Simulation summary

B3LYP-D4/C-PCM with no outer waters run on [Ir(NH3)(H2O)5]³⁺ complex in water, octahedral, S = 0 finished: bond length from Ir to ammonia = 2.052 Å, shortest bond length from Ir to water = 2.064 Å, longest bond length from Ir to water = 2.105 Å